Q: What does DFT-r2SCAN give for Ca4Zn3Al [R-3m, #166]?
A: The occupation n_3d per Zn atom is 10, the band center ε_3d − E_F of occupied Zn states is -7.18 eV, the occupation n_3p per Al atom is 3.4 and the band center ε_3p − E_F of occupied Al states is -1.26 eV.

Q: What does DFT-r2SCAN give for Na3Sc2V3O12 [Ia-3d, #230]?
A: The modulus of the scandium nuclear quadrupole coupling e²Qq/h is 7.95 MHz, the maximum scandium nuclear quadrupole resonance (NQR) frequency is 1.70 MHz, the EFG V_zz (V) is -3.49 ×10²¹ V/m², the η_Q(V) is 0.00, the modulus of the vanadium nuclear quadrupole coupling e²Qq/h is 4.39 MHz and the maximum vanadium nuclear quadrupole resonance (NQR) frequency is 0.940 MHz.

Task: estimate the DFT-r2SCAN result for MnFeZnGa [I-4m2, #119].
Answer: mean net atomic charge of Mn from Bader analysis 0.38 e, mean net atomic charge of Fe from Bader analysis -0.01 e, mean net atomic charge of Zn from Bader analysis -0.15 e and mean net atomic charge of Ga from Bader analysis -0.21 e

Task: estimate the DFT-r2SCAN result for HfZrGe2Sb2 [P4mm, #99].
Answer: modulus of the zirconium nuclear quadrupole coupling e²Qq/h 5.59 MHz, maximum zirconium nuclear quadrupole resonance (NQR) frequency 1.68 MHz, EFG V_zz (Ge) -17.0 ×10²¹ V/m², η_Q(Ge) 0.02, modulus of the germanium nuclear quadrupole coupling e²Qq/h 80.7 MHz and maximum germanium nuclear quadrupole resonance (NQR) frequency 13.4 MHz

Q: What does DFT-r2SCAN give for VFe6Co [P4/mmm, #123]?
A: The computed bandgap is 0.00 eV.

Task: estimate the DFT-r2SCAN result for Y3ScIr4 [P4/mmm, #123].
Answer: incompressibility 148 GPa

Q: What does r²SCAN+rVV10 give for C32H32N2O2 [P-1, #2]?
A: The electron density-of-states effective mass is 4.6 m0, the N_c at 300 K is 2.5e+20 cm^-3, the gap to the next-higher conduction band is 0.56 eV, the effective mass of holes is 0.85 m0, the m_h* (DOS) is 1.8 m0 and the N_V (300 K) is 6.2e+19 cm^-3.

Q: What does DFT-r2SCAN give for BaAgSeF [P4/nmm, #129]?
A: The occupation n_2p per F atom is 5.7 and the DOS-weighted average of E − E_VBM over occupied F 2p states is -4.95 eV.

Task: estimate the DFT-r2SCAN result for Li2TlInS4 [I-4].
Answer: in-plane (ab) electron effective mass 0.35 m0 and m_e* along c 0.44 m0

Q: What does DFT-r2SCAN give for Sc6GaSb2 [P-62m, #189]?
A: The occupation n_3d per Sc atom is 1.9, the band center ε_3d − E_F of occupied Sc states is -1.65 eV, the occupation n_4s per Ga atom is 1.2, the band center ε_4s − E_F of occupied Ga states is -6.70 eV, the occupation n_4p per Ga atom is 2.9 and the band center ε_4p − E_F of occupied Ga states is -1.95 eV.

Task: estimate the DFT-r2SCAN result for SrPdPt [Imma, #74].
Answer: incompressibility 110 GPa

Task: estimate the DFT-r2SCAN result for CaIr2Al9 [P6/mmm, #191].
Answer: computed bandgap 0.00 eV

Task: estimate the DFT-r2SCAN result for Pd3Ag2Au4 [C2/m, #12].
Answer: occupation n_4d per Pd atom 9.5, band center ε_4d − E_F of occupied Pd states -2.10 eV, occupation n_4d per Ag atom 9.8, band center ε_4d − E_F of occupied Ag states -4.40 eV, occupation n_5d per Au atom 9.8 and band center ε_5d − E_F of occupied Au states -4.12 eV

Task: estimate the r²SCAN+rVV10 result for CsAmSe2 [P63/mmc].
Answer: nearest-neighbour bond length d(Am–Se) 2.94 Å and nearest-neighbour bond length d(Cs–Se) 3.59 Å

Task: estimate the r²SCAN+U result for Np2AmO6 [P-3m1].
Answer: Np 6d PDOS at E_F (states/eV/Np atom) 0.006, Np 5f PDOS at E_F (states/eV/Np atom) 0.28, Am 6d PDOS at E_F (states/eV/Am atom) 0.025, Am 5f PDOS at E_F (states/eV/Am atom) 1.08 and O 2p PDOS at E_F (states/eV/O atom) 0.099

Q: What does DFT-r2SCAN give for BaMg2PtGa [I4mm, #107]?
A: The optical absorption per unit volume of a small spherical particle in water between 400 and 700 nm is 25 μm²/μm³ and the optical absorption per unit volume of a small spherical particle in water between 700 and 1350 nm is 5.4 μm²/μm³.